First-principles data

CoAgCu2 [R-3m] / DFT (PBEsol) / atomic volume 12.6 Å^3/atom
Ru2AsS [Pmm2, orthorhombic], at 15 GPa / DFT-LDA / longest Ru–neighbour distance in the first coordination sphere 2.858 Å / relative change in volume ΔV/V_0 -6.706 %
Bi7AsSe4 [P3m1, trigonal] / PBE+D3(BJ) / formation energy from the elements -0.16 eV/atom
ZnCdSeTe [P3m1, trigonal], +0.8% uniaxial strain along [11-20] / Stillinger-Weber (force field) / lowest ω_opt(Γ) (< 0 if imaginary) 68.76 cm^-1
tungsten triselenide (WSe3) [P4/ncc, tetragonal] / HSE06@PBE / calculated bandgap energy 0.87 eV
BaNCSCl [P2_1/m, monoclinic], -1.5% uniaxial strain along [010] / PET-OMat-S+D3(BJ) (machine-learned potential) / ΔE vs. the undeformed cell 0.549 meV/atom / stress along the uniaxial loading direction (positive for tension) -0.486 GPa
MgZn2Te3 [P3m1], +1.6% biaxial strain in the (11-20) plane / r2SCAN meta-GGA / ΔE vs. the undeformed cell 3.838 meV/atom / mean in-plane stress (negative in compression) 1.322 GPa
titanium orthosilicate (TiSiO4) [F-43m, cubic], at 4 GPa / WC / atomic volume 19.9 Å^3/atom